DFT results

[DFT-r2SCAN] Ca5In2 (C2/c, No. 15), Hg substitutional on In, 1 in every 8 substituted: density of electronic states g(E) within roughly 0.4 eV on either side of the Fermi level = 0.612 states/eV per atom
[PBEsol+D3(BJ)] Al4CdP4S (Cm, No. 8): calculated energy gap = 1.62 eV
[MACE-MPA-0 (machine-learned potential)] RbTe (Pbam, No. 55), Ca substitutional on Rb, 1 in every 16 substituted: substitution energy = -0.60 eV
[DFT-r2SCAN] Ag5O6Pb2 (P-31m, No. 162), In substitutional on Pb, 1 in every 4 substituted: cell parameter a = 5.904 Å, lattice constant c = 6.432 Å, mean distance between the dopant and its 6 nearest neighbours = 2.194 Å, volume change per atom = -2.330 %